Computed values

Formula; System; Functional; Result
aqueous [In(C6H5N3)2(H2O)4]³⁺; "octahedral, singlet, ligand bound by 2 ring N, protonated at ring N ×2; ligand, in any protonation state: benzotriazole"; ωB97M-V/SMD//B3LYP-D4 with no outer waters; "HOMO eigenvalue -9.513 eV; E(LUMO) (may correspond to a diffuse state) -0.085 eV; implicit-solvent free energy of solvation -1567.9 kJ mol⁻¹; dipole moment (origin at the center of mass) 11.82 D"
neutral complex [La(C6H4O2)(OH)(H2O)4] in water; "distorted pentagonal bipyramidal, singlet, ligand bound by 2 phenolic O; ligand, in any protonation state: catecholate"; ωB97M-V/SMD//B3LYP-D4 with no outer waters; "HOMO eigenvalue -7.114 eV; E(LUMO) (may correspond to a diffuse state) 0.458 eV; implicit-solvent free energy of solvation -264.0 kJ mol⁻¹; molecular dipole moment 16.63 D"
Al(C6H4O2)3³⁻ ion in water solution; "octahedral, singlet, ligand bound by 6 phenolic O; ligand, in any protonation state: catecholate"; ωB97M-V/SMD//B3LYP-D4 with no outer waters; "HOMO eigenvalue -6.917 eV; E(LUMO) (may correspond to a diffuse state) 0.933 eV; implicit-solvent free energy of solvation -1452.8 kJ mol⁻¹; dipole moment (origin at the center of mass) 0.06 D"